DFT results

At the DFT (PBEsol) level, the (001) surface of SrZrO3 in C2/c (11.1 Å film) shows an ionisation energy of 5.25 eV.
At the r2SCAN meta-GGA level, C1 Mg12 Se11 in R3 (far configuration) (remark: doubtful: the cells may be in different spin or electronic states, so their differences needn't come from the stated change) shows a pair interaction energy E_int (negative values indicate attraction) of -0.205 eV.
According to r2SCAN+rVV10+SOC, the neutral Y_Sn defect in Co1 Sn2 Y6 in P31m (27-atom simulation cell, with respect to the elemental phases) has a formation energy E_f of 2.43 eV.
At the PET-MAD-S 1.6 (machine-learned potential) level, Cs4 Li4 S3 Se1 in Cm (remark: doubtful: the cell and its end members may not have kept one structure) shows a ΔH_mix relative to CsLiSe (Cmcm) and CsLiS (Cmcm) of 0.977 meV atom⁻¹.
According to DFT (PBEsol), Hf4 In5 Mg1 in P4/mmm has a wavenumber of the lowest-lying optical phonon at the Brillouin zone centre (negative if imaginary) of 21.47 1/cm.
At the HSE06+D3(BJ) level, Al3 Ga5 Se7 Te1 in P3m1 shows a calculated largest energy gap near the Fermi level of 1.087 eV and a calculated E_LUMO − E_HOMO of 1.087 eV.
At the HSE06 hybrid DFT level, the (110) facet of Sc1 Zn2 Zr1 in P4/mmm (6.9 Å thick layer) (remark: doubtful: it includes the strain energy of another functional's geometry) shows a surface energy of 1.61 J/m².
According to r2SCAN meta-GGA, Hf2 In3 Mg1 in Cmmm has a density of states N(E) averaged over approximately E_F ± 0.2 eV of 0.340 states/eV per atom.
At the SevenNet-l3i5 (machine-learned potential) level, the neutral v_Al defect (next to 3 Co) in Al3 Co1 Cu1 in R3m (35-atom simulation cell, with respect to the elemental phases) shows a formation energy E_f of 1.33 eV.
According to r2SCAN meta-GGA, the (110) facet of Ba1 Ir4 La8 in C2/m (4.1 Å thick layer) has a density of states N(E) averaged over approximately E_F ± 0.2 eV of 0.772 states/eV per atom.
At the DFT (PBEsol) level, the (110) surface of Cs2Rh2NiS4 in Fmmm (5.1 Å film) shows a mean NN distance of 2.452 Å, an extent of the slab's atomic coordinates along the surface normal of 5.402 Å and a separation of the closest pair of atoms of 2.164 Å.
At the r2SCAN meta-GGA level, the neutral v_Ir defect (site 1 of 3) in Cu1 Ir4 La2 Si3 in P4̄m2 (30-atom simulation cell, with respect to the elemental phases) shows a formation energy E_f of 2.82 eV.
According to r2SCAN+rVV10, Ba4CoNi3Ga8 in Cm has a calculated energy gap of 0.00 eV.
At the DFT (PBEsol) level, the (112̄0) facet of α-Zr₂N₂S (3.6 Å thick layer) shows a CBM depth below vacuum of 3.92 eV.
At the DFT (PBEsol) level, Al1 Au1 Nb1 in P6̄m2 shows a density of states N(E) averaged over approximately E_F ± 0.2 eV of 0.648 states/eV per atom and an average Fermi velocity of 2.839 10⁵ m/s.
According to PET-MAD-S 1.6 (machine-learned potential), the Si_P defect in Ag2 Li2 P2 Sr1 in R3̄m (1-in-8 replacement) has a substitution energy of 1.53 eV.
According to PET-OMat-S (machine-learned potential), the neutral Gaᵢ defect in Al3 Ga3 P4 Sb2 in Cm (36-atom simulation cell, with respect to the elemental phases) has a formation energy E_f of 2.25 eV.
According to MACE-MPA-0 (machine-learned potential), the Rh_Zn defect in lithium niobate-type ZnGeO₃ (1-in-8 replacement) has a substitution energy of 2.51 eV.
At the DFT-LDA level, the Bi_In defect in In1 S1 Sc3 in R3̄m (1-in-7 replacement) (remark: doubtful: it includes the strain energy of another functional's geometry) shows a substitution energy of 0.18 eV.
At the HSE06 hybrid DFT level, the (100) facet of Br5 In1 Na4 in I4/m (9.6 Å thick layer) shows an ionisation energy of 5.36 eV.
According to r2SCAN meta-GGA, Co2 Fe1 Mn8 Pt1 in Pm has a density of states N(E) averaged over approximately E_F ± 0.4 eV of 0.593 states/eV per atom, a spin polarization P close to the Fermi level of -46.01 % and a largest single-site spin moment (m_max) of 3.839 μ_B.
According to r2SCAN meta-GGA, the Cl_B defect in B2 Rh3 Y1 in P6/mmm (1-in-12 replacement) has a lattice constant a of 5.400 Å, a lattice parameter c of 3.243 Å and a relative change in volume per atom of 4.053 %.
According to PBEsol+D3(BJ), the (010) surface of Hg3Zn2Se2Te3 in Cm (8.7 Å film) has an ionisation energy of 5.24 eV.
According to r2SCAN+SOC, the W_Ta defect in Fe1 P1 Ta4 in P4/mcc (1-in-16 replacement) has a substitution energy of 0.56 eV.